{"compound": "free-standing (0001) film of 6 cation layers cut from hexagonal (P-3m1) La2O3", "system": "indexed on a 3.9 × 3.9 × 6.1 Å cell, 2×2 cell, bare", "method": "r2SCAN+rVV10", "remark": "the same calculation in HSE06 missed its lab check; the k-mesh can miss a band edge", "average bulk-referenced IP of the two surfaces [eV]": 5.68}
{"compound": "freestanding Hf0.5Zr0.5O2 membrane with (010) faces and 6 cation layers, derived from the antipolar orthorhombic Pbca polymorph", "system": "indexed on a 10.0 × 5.2 × 5.1 Å cell, Hf and Zr in alternate planes, with 2 × (O replaced by NH) on each face per 51 Å² cell", "method": "one-shot HSE06 on r2SCAN+rVV10 orbitals and geometries", "remark": "this method missed its lab check; sensitive to the arrangement of H; the k-mesh can miss a band edge", "IE from the bulk valence band edge (higher-E_vac face) [eV]": 8.64, "ionization energy (IE) from the bulk VBM to the lower of the two faces' vacuum levels [eV]": 8.49}
{"compound": "vacuum-separated ZrO2 (100) slab containing 6 cation planes and constructed from the non-centrosymmetric orthorhombic structure (space group Pca2_1)", "system": "polar axis c, 1×2 cell, bare, doped with 1 La for Zr and 1 F for O per 51 Å² cell, dopants in the middle layers", "method": "r2SCAN+rVV10", "remark": "not checked against measurements; the k-mesh can miss a band edge", "ionisation potential referenced to the higher of the two faces' vacuum levels [eV]": 7.58, "ionisation potential referenced to the lower of the two faces' vacuum levels [eV]": 7.29, "higher-vacuum-level-side electron affinity [eV]": 3.76, "EA (lower-vacuum-level face) [eV]": 3.47, "computed energy band gap (counting any surface states) [eV]": 3.82}
{"compound": "unsupported (010) nanosheet comprising 5 cationic layers of m-HfO2 (P21/c)", "system": "bare", "method": "one-shot HSE06 on r2SCAN+rVV10 orbitals and geometries", "remark": "not checked against measurements; the k-mesh can miss a band edge", "IP (average of both sides) [eV]": 8.96, "mean of the top- and bottom-surface EAs [eV]": 3.86}
{"compound": "a free-standing (-111) film of 6 cation layers cut from monoclinic (P21/c) Hf0.5Zr0.5O2", "system": "Hf and Zr in alternate planes, with 2 H2O taken up on each face, doped with 1 La for Hf and 1 interstitial H per 44 Å² cell, dopants in the middle layers", "method": "r2SCAN+rVV10", "remark": "not checked against measurements; sensitive to the arrangement of H; the k-mesh can miss a band edge", "ionization potential, face with the higher vacuum level before doping [eV]": 5.98, "IP at the lower-vacuum-level face (pre-doping) [eV]": 6.62, "electron affinity at the face with the higher vacuum level before doping [eV]": 2.13, "electron affinity at the face with the lower vacuum level before doping [eV]": 2.77, "computed energy band gap (counting any surface states) [eV]": 3.85}
{"compound": "unsupported (101) thin film of I41/amd anatase TiO2 with a thickness of 6 metal-atom layers", "system": "2×1 cell, bare, doped with 1 La for Ti and 1 F for O per 39 Å² cell, dopants in the second cation layer", "method": "one-shot HSE06 on r2SCAN+rVV10 orbitals and geometries", "remark": "not checked against measurements; the k-mesh can miss a band edge", "E_vac − E_VBM at the surface closest to the dopants [eV]": 7.71, "ionisation energy of the far face [eV]": 8.37}
{"compound": "freestanding Al2O3 thin film with (010) surfaces and 10 cation layers derived from the bulk θ structure (C2/m)", "system": "indexed on a 11.8 × 2.9 × 5.6 Å cell, with 3 H2O taken up on each face per 64 Å² cell", "method": "one-shot HSE06 on r2SCAN+rVV10 orbitals and geometries", "remark": "this method missed its lab check; sensitive to the arrangement of H; the k-mesh can miss a band edge", "average bulk-referenced IP of the two surfaces [eV]": 8.24}
{"compound": "vacuum-separated Hf0.5Zr0.5O2 (100) slab containing 6 cation planes and constructed from the non-centrosymmetric orthorhombic structure (space group Pca2_1)", "system": "polar axis c, Hf and Zr in alternate planes, 1×2 cell, bare, doped with 1 Y for Hf and 1 interstitial H per 51 Å² cell, dopants in the second cation layer at the face with the lower vacuum level before doping", "method": "one-shot HSE06 on r2SCAN+rVV10 orbitals and geometries", "remark": "not checked against measurements; includes a move of the H to the surface; the k-mesh can miss a band edge", "ionization potential, face with the higher vacuum level before doping [eV]": 8.36, "IP at the lower-vacuum-level face (pre-doping) [eV]": 6.67, "electron affinity at the face with the higher vacuum level before doping [eV]": 3.81, "electron affinity at the face with the lower vacuum level before doping [eV]": 2.12, "computed energy band gap (counting any surface states) [eV]": 4.55}
{"compound": "unsupported 6-cation-layer ZrO2 (100) slab cleaved from the cubic Fm-3m phase", "system": "with 1 H2O taken up on each face per 26 Å² cell", "method": "HSE06 on r2SCAN+rVV10 geometries", "remark": "not checked against measurements; the film left that phase as it relaxed, and what it became depends on the search; sensitive to the arrangement of H; the k-mesh can miss a band edge", "IP (average of both sides) [eV]": 7.57, "mean of the top- and bottom-surface EAs [eV]": 2.20, "computed energy band gap (counting any surface states) [eV]": 5.38}